DFT results

When a surface O atom (bonded to H and Hf, and to Hf of the adsorbate; 0.8 Å above the adsorbate-free surface's top heavy atom) beside the adsorbed product of the step O-H* + (O)2Hf(NEtMe)2* → (O)3Hf(NEtMe)* + HNEtMe (earlier: Hf(NEtMe)4 binds at O-H and loses NEtMe as HNEtMe, then the grafted group loses NEtMe as HNEtMe to another O-H) on hydroxylated (001) surface of monoclinic HfO2 with 7.6 bridging OH groups per nm² (θ = 0.95 nm⁻²) is calculated with PBEsol ΔSCF on r²SCAN+rVV10 geometries (remark: its lab check passed, but had no case like this; the product may have lower forms), the core-level O 1s binding energy (from the vacuum level of the adsorbate-free surface, calibrated to one measured line) is 537.02 eV and the core-level O 1s binding-energy shift (relative to the substrate's own line) is 1.61 eV.